Computed values

Formula & Space group & System & Functional & Energy of hydrolysis to HI [eV per H₂O] \\
\hline
BiCaI & P4/nmm & anion: I & r2SCAN+rVV10 & 0.23 \\